Calculated properties

Crystal	Symmetry	Method	Energy of formation [eV/atom]
MgCr2Si2	I4/mmm	r2SCAN meta-GGA	-0.05
HgCd2BeTe4	Pmc21	r²SCAN+rVV10	-0.40
Cs2SbBrCl5	I41/amd	HSEsol	-1.45
CsTe3I	P4/nmm	r2SCAN meta-GGA	-0.51
NbAl2C3	P21/c	r²SCAN+rVV10	-0.06
PtWSe4	P312	rev-vdW-DF2	-0.46
Sc2Ta3Ir5	P21/m	r2SCAN meta-GGA	-0.81
MnBe	Pm-3m	r2SCAN meta-GGA	-0.14